r2SCAN molecular dynamics predicts that the Te primary knock-on atom (PKA) in antimony(III) telluride (Sb2Te3) (tetradymite structure, PKA bonded to 6 Sb, 140-atom supercell at 0 K, r2SCAN+rVV10 lattice constants, recoil direction [0.09 0.91 -1 -0.23], 41° off the nearest bond direction, impact parameter 0.9 Å to the Te atom 4.3 Å ahead) (remark: not checked against measurements; from the kinematics of one head-on collision with a free atom) has an E_min of Xe ions to transfer Ed (any surviving defect) of 16.4 eV and a minimum incident electron energy to transfer the threshold displacement energy (any surviving defect) of 601 keV.